DFT results

We ran r2SCAN+rVV10 on a La3InTe6(110) slab (Cmc2_1) (Te termination above LaTe) and found that its surface relaxation Δz of the outer Te atoms (relative to the slab center, outward positive) is -0.01 Å.
When an YPt2Si2(112) slab (P4/nmm) (PtSi termination above Y2Pt2Si2) is calculated with r²SCAN, the surface relaxation Δz of the outer Si atoms (relative to the slab center, outward positive) is -0.14 Å and the surface relaxation Δz of the outer Pt atoms (relative to the slab center, outward positive) is -0.29 Å.
We ran r2SCAN+rVV10 on the (101) surface of AgCu2TaSe4 (P-42m) (ending in half a plane of AgCuSe2 over Se) and found that its surface relaxation Δz of the outer Se atoms (relative to the slab center, outward positive) is -0.04 Å, its surface relaxation Δz of the outer Cu atoms (relative to the slab center, outward positive) is -0.31 Å and its surface relaxation Δz of the outer Ag atoms (relative to the slab center, outward positive) is -1.93 Å.
We ran r2SCAN+rVV10 on a B1 calcium selenide(100) slab (CaSe termination above CaSe) and found that its surface relaxation Δz of the outer Ca atoms (relative to the slab center, outward positive) is -0.08 Å and its surface relaxation Δz of the outer Se atoms (relative to the slab center, outward positive) is 0.05 Å.